Within HSE06, Si on C's site near the interface of nitrided SiO2 on the polar faces of 4H-SiC (3.8 Å into the 4H-SiC from interface 1, the Si face, (0001), of 4H-SiC against nitrided SiO2, at a site bonded to 4 Si) (remark: one site in one model; one charge is only metastable; this method missed its lab check) is found to have a thermodynamic transition level ε(+2/+1) relative to the 4H-SiC valence band maximum of -0.28 eV, a depth of the +2/+1 charge transition level below the conduction band edge of 4H-SiC of 3.42 eV, a trap energy ET − EV for the +2/+1 transition, with respect to the a-SiO2 valence band of 2.23 eV and a thermodynamic transition level (+2/+1), energy below the conduction band minimum of amorphous SiO2 of 5.24 eV.